| Formula | Symmetry | System | Method | Remark | Result |
|---|---|---|---|---|---|
| Ti-Nb-Ga-Al compound TiNbGaAl | Pmmm, No. 47 | Ge substituting for Ga, 1 in every 8 substituted | r²SCAN+SOC | - | D(E) averaged from about 0.4 eV below to about 0.4 eV above EF 0.510 states/eV per atom |
| Fe-In-Sn-Pb compound Fe6In2Sn3Pb | Imm2, No. 44 | - | r²SCAN+rVV10 | not the ground state | D(E) averaged from about 0.4 eV below to about 0.4 eV above EF 0.516 states/eV per atom; spin polarisation near the Fermi level -27.70 %; largest on-site spin moment 2.574 μB |
| Hf-Ti-Pd-Al compound HfTiPd4Al2 | P-6m2, No. 187 | Si substituting for Al, 1 in every 8 substituted | HSE12s | - | D(E) averaged from about 0.4 eV below to about 0.4 eV above EF 0.428 states/eV per atom |
| Ti-Ni compound Ti2Ni | Fd-3m, No. 227 | Ag substituting for Ti (6-fold site), 1 in every 16 substituted | DFT (PBEsol) | - | D(E) averaged from about 0.4 eV below to about 0.4 eV above EF 1.433 states/eV per atom |
| W2NCl8 | P-1, No. 2 | - | r²SCAN+rVV10 | - | D(E) averaged from about 0.4 eV below to about 0.4 eV above EF 0.489 states/eV per atom |
| Ti-Co-Al compound TiCo2Al2 | I4/mmm, No. 139 | Zr substituting for Ti, 1 in every 5 substituted | HSE06 hybrid DFT | doubtful: it relaxed to a cell whose proportions differ from the given one's by over 8% | D(E) averaged from about 0.4 eV below to about 0.4 eV above EF 0.346 states/eV per atom; spin polarisation near the Fermi level -11.99 %; cell spin magnetic moment 20.19 μB; largest on-site spin moment 1.846 μB |
| B1 HfC | - | Ga substituting for Hf, 1 in every 16 substituted | HSE06 hybrid DFT | - | D(E) averaged from about 0.4 eV below to about 0.4 eV above EF 0.163 states/eV per atom |
| VTa2NbC4 (vanadium tantalum niobium carbide) | R3m, No. 160 | - | r2SCAN meta-GGA | - | D(E) averaged from about 0.4 eV below to about 0.4 eV above EF 0.388 states/eV per atom |
| Ru | - | Ga substitutional, 1 in every 36 substituted | HSE06 hybrid DFT | - | D(E) averaged from about 0.4 eV below to about 0.4 eV above EF 0.629 states/eV per atom |
| B20 NiSi | P213 | - | WC | - | D(E) averaged from about 0.4 eV below to about 0.4 eV above EF 0.356 states/eV per atom |
| tetragonal ZnV2O4 | - | Pb substituting for vanadium, 1 in every 8 substituted | r2SCAN meta-GGA | - | D(E) averaged from about 0.4 eV below to about 0.4 eV above EF 0.410 states/eV per atom; spin polarisation near the Fermi level -23.21 %; cell spin magnetic moment 0.448 μB; largest on-site spin moment 1.762 μB |
| Pt-Ni-Cu compound Pt4Ni3Cu9 | Amm2, No. 38 | - | DFT (PBEsol) | - | D(E) averaged from about 0.4 eV below to about 0.4 eV above EF 0.986 states/eV per atom; spin polarisation near the Fermi level -11.18 %; largest on-site spin moment 0.300 μB |
| Ni-Al compound NiAl | I4_1/amd, No. 141 | Zn substituting for Al, 1 in every 18 substituted | r2SCAN meta-GGA | - | D(E) averaged from about 0.4 eV below to about 0.4 eV above EF 0.282 states/eV per atom |
| AuSn4Sb3 (gold tin antimonide) | Pmn2_1, No. 31 | - | r2SCAN meta-GGA | - | D(E) averaged from about 0.4 eV below to about 0.4 eV above EF 0.154 states/eV per atom |
| Zr2ZnGa3 | R-3m | - | r2SCAN meta-GGA | - | D(E) averaged from about 0.4 eV below to about 0.4 eV above EF 0.439 states/eV per atom |
| Nb2Pt3 | C2/m | Fe substituting for Pt (next to 8 Nb and 4 Pt), 1 in 21 | r2SCAN meta-GGA | - | D(E) averaged from about 0.4 eV below to about 0.4 eV above EF 0.638 states/eV per atom |
| Ta2NbW5 | P-4m2 | - | HSE06 hybrid DFT | - | D(E) averaged from about 0.4 eV below to about 0.4 eV above EF 0.463 states/eV per atom |
| ScPd5Te (scandium palladium telluride) | P4/mmm, No. 123 | P substituting for Te, 1 in every 4 substituted | r²SCAN-L | - | D(E) averaged from about 0.4 eV below to about 0.4 eV above EF 0.350 states/eV per atom |
| TaWSe2Te2 | P3m1, No. 156 | S substituting for Se (site 2 of 4), 1 in every 12 substituted | r²SCAN+rVV10+SOC | - | D(E) averaged from about 0.4 eV below to about 0.4 eV above EF 0.377 states/eV per atom |
| NbW3 | Fm-3m | neutral Nb vacancy, 32-atom cell | MS1 | - | D(E) averaged from about 0.4 eV below to about 0.4 eV above EF 0.542 states/eV per atom |
| Ag-Au-Cu-Ga compound Ag3AuCu2Ga4 | Amm2, No. 38 | - | HSE06 hybrid DFT | - | D(E) averaged from about 0.4 eV below to about 0.4 eV above EF 0.257 states/eV per atom |
| SrPdZnGe2 (strontium palladium zinc germanide) | I-4m2, No. 119 | In substituting for Pd, 1 in every 5 substituted | rVV10 | - | D(E) averaged from about 0.4 eV below to about 0.4 eV above EF 0.305 states/eV per atom |
| YNiAu | P21/c | - | SOGGA | - | D(E) averaged from about 0.4 eV below to about 0.4 eV above EF 0.677 states/eV per atom |
| Sc-Zr-Al compound ScZr2Al3 | Imma, No. 74 | - | OFR2 | - | D(E) averaged from about 0.4 eV below to about 0.4 eV above EF 0.744 states/eV per atom |
| Sc7Ge2Te2 | Imm2, No. 44 | neutral Te on the Ge site, 33 atoms per supercell | DFT-LDA | - | D(E) averaged from about 0.4 eV below to about 0.4 eV above EF 1.062 states/eV per atom |
| Sn2Pt3S2Se8 | P3m1, No. 156 | P substituting for S (next to 3 Pt), 1 in every 6 substituted | r2SCAN meta-GGA | - | D(E) averaged from about 0.4 eV below to about 0.4 eV above EF 0.125 states/eV per atom |
| Ta2Si | I4/mcm | Li substituting for Si, 1 in 8 | AM05 | - | D(E) averaged from about 0.4 eV below to about 0.4 eV above EF 0.602 states/eV per atom |
| Au-Cu-Ga compound Au6Cu3Ga2 | P-1, No. 2 | neutral Au on the Ga site, 33 atoms per supercell | HSE06 hybrid DFT | - | D(E) averaged from about 0.4 eV below to about 0.4 eV above EF 0.230 states/eV per atom |
| Mg-Pt-Cu compound Mg4Pt5Cu | P4/mmm, No. 123 | neutral B interstitial, 40 atoms per supercell | r2SCAN meta-GGA | - | D(E) averaged from about 0.4 eV below to about 0.4 eV above EF 0.218 states/eV per atom |
| Hf3PtAl3Ge2 (hafnium platinum aluminum germanide) | P31m, No. 157 | - | SG4 | - | D(E) averaged from about 0.4 eV below to about 0.4 eV above EF 0.613 states/eV per atom |
| Co-Al compound CoAl11 | P-3m1, No. 164 | neutral Al vacancy (site 4 of 6), 48 atoms per supercell | r2SCAN meta-GGA | - | D(E) averaged from about 0.4 eV below to about 0.4 eV above EF 0.405 states/eV per atom; spin polarisation near the Fermi level -12.31 %; largest on-site spin moment 1.083 μB |
| Pd-Au-Ag compound PdAu2Ag5 | Pbam, No. 55 | Ni substituting for Ag (site 1 of 3), 5% Ni substitution | DFT-LDA | - | D(E) averaged from about 0.4 eV below to about 0.4 eV above EF 0.351 states/eV per atom |